Calculated properties

[r2SCAN+rVV10 with HSE06 band edges] ThOSe(001) [P4/nmm]/BaO(100) [Fm-3m] stack: VBM of ThOSe relative to BaO = -0.54 eV, CBM of ThOSe relative to BaO = -2.45 eV
[r2SCAN+rVV10 with HSE06 band edges] film of Cr(110) on rutile-structured GeO2(110): electron barrier height = 0.53 eV